Computed values

| Crystal | Space group | Case | Functional | Remark | Result |
|---|---|---|---|---|---|
| orthorhombic Ag<sub>3</sub>Sn | - | N interstitial defect (N<sub>i</sub>) | r²SCAN | - | binding energy of one added N atom -2.76 eV; volume that one added N atom takes up 10.8 Å³; change of the cell's net moment with one N atom added 0.00 μB |
| DyPaO4 | I41/amd | - | r²SCAN | - | formation energy -4.04 eV per atom |
| CsCl-type MnHg | Pm-3m | - | r²SCAN | - | density 11.62 g/cm³; energy above competing phases 41 meV/atom; cohesive energy 1.80 eV/atom; states at Fermi level 0.46 per eV per atom |
| Ag2MgSiTe4 | #121 | - | DD-r²SCANH with spin-orbit coupling | - | computed band gap 1.43 eV |
| inverse perovskite Sr<sub>3</sub>SnO | - | (100)-oriented surface, slab: large | RPBE | - | adsorption energy of H by RPBE -0.77 eV |
| Sc<sub>4</sub>HfN<sub>5</sub> | Immm | O interstitial defect (O<sub>i</sub>) | DFT-LDA | - | binding energy of one added O atom -0.09 eV; volume that one added O atom takes up 12.2 Å³; change of the cell's net moment with one O atom added 0.00 μB |
| galena (PbS) | Fm-3m | interstitial H | r²SCAN+rVV10, against HSE06's band edges | - | defect's deepest level, from the nearer band edge 0.12 eV; defect's donor level, below the conduction-band bottom 0.12 eV; defect's acceptor level, above the valence-band top 0.69 eV; formation energy of interstitial H⁺ at the valence-band top 1.17 eV |
| PrIrCl | P-3m1 | - | r²SCAN+rVV10 | - | exfoliation energy 15.6 meV/Å²; exfoliation energy without the dispersion term 1.4 meV/Å² |
| Zr<sub>3</sub>GaN | Cmcm | - | r²SCAN+rVV10 | - | formation energy -1.23 eV per atom |
| ferberite (FeWO<sub>4</sub>) | P2/c | (010)-oriented surface | r²SCAN | - | adsorption energy of H2O by the try's functional -0.89 eV |
| LaMn<sub>4</sub>Si<sub>2</sub> | Cmmm | - | GGA-PBEsol | - | mean surface energy of the equilibrium shape 2.21 J/m²; share of the equilibrium shape on its main form of face 21 %; flatness of the equilibrium shape 1.378; elongation of the equilibrium shape 1.03; sphericity of the equilibrium shape 0.94; formation energy of a 5 nm particle -0.176 eV per atom |
| Th(SeO<sub>3</sub>)(SeO<sub>4</sub>) | P2<sub>1</sub>/c | - | an optimally tuned hybrid (PBE-based, with a spin-orbit correction) | - | computed excess of the least direct gap over the band gap, by the optimally tuned hybrid 0.02 eV |
| KAlSb<sub>4</sub> | Pnma | start: r²SCAN | G0W0@r²SCAN | - | least direct gap by G0W0 from r2SCAN 0.88 eV; excess of the least direct gap over the band gap by G0W0 from r2SCAN 0.00 eV |
| MgPd<sub>3</sub>P<sub>16</sub>F<sub>48</sub> | F-43m | - | r²SCAN+rVV10 | - | volume 16.0 Å³ per atom |
| Pd2PtP | Pnma | (011) surface | r²SCAN | on (011), S next to Pd, H to Pt | barrier to splitting adsorbed H2S in r2SCAN 0.24 eV; transition-state energy for splitting H2S in r2SCAN -0.329 eV |
| MgTiN<sub>2</sub> | R-3m | - | an optimally tuned hybrid (PBE-based) | - | computed excess of the least direct gap over the band gap, by the optimally tuned hybrid 1.19 eV; tuned share of exact exchange at short range 14.4 %; spread of the Wannier function that it's tuned on 1.71 Å² |